compound	system	theory	remark	ground-state QTAIM charge of O [e]	Bader charge on O in the core-hole state, including the charge of the hole [e]	gain in QTAIM electron population of the adsorbate due to the core hole (exaggerates the charge transfer)
aminated monoclinic HfO₂(001) slab with 3.8 NH₂ and 3.8 OH per nm², both in bridge sites	O atom (bonded to 2 H, and to Hf of the surface; donating an H bond to O) of intact adsorbed H2O, coverage 0.95 per nm²	r²SCAN on r²SCAN+rVV10 geometries	the surface is metastable, as it has a lower form; at best metastable, as a reacted form is lower	-1.34	-0.85	0.19